Simulation summary

Task: estimate the r2SCAN meta-GGA result for Mo self-diffusion along the coincidence interface of Mo(110) with N-terminated WC-type TaN(0001) (lattices matched 15:14 by surface cells, in-plane rotation 0.4°, TaN lattice strained to fit by 1.4% and -0.7%) (remark: this method missed its lab check; an idealized interface).
Answer: formation energy of the Mo vacancy 1.92 eV and formation energy of the Mo self-interstitial 1.68 eV

Q: What does DFT (PBEsol) give for diffusion of Mo atoms in bulk Mo (remark: the same calculation in r2SCAN missed its lab check)?
A: The formation energy of the Mo vacancy is 2.98 eV and the formation energy of the Mo self-interstitial is 7.82 eV.